{"compound": "Al2Cu3Ag(11-20) slab", "space_group": "P3m1", "system": "thickness t = 4.1 Å", "method": "DFT (PBEsol)", "E_vac − E_F [eV]": 4.55}
{"compound": "Pt5Cr(110) slab", "space_group": "P4/mmm", "system": "thickness t = 7.7 Å", "method": "MGGAC", "E_vac − E_F [eV]": 5.19}
{"compound": "Ta2S", "system": "Cl substituting for S in a sheet, 1 in 8", "method": "r²SCAN+SOC", "remark": "doubtful", "E_vac − E_F [eV]": 4.57}
{"compound": "GaCuPt2Sr(100) slab", "space_group": "I-4m2", "system": "thickness t = 4.2 Å", "method": "MS-PBEl", "E_vac − E_F [eV]": 3.71}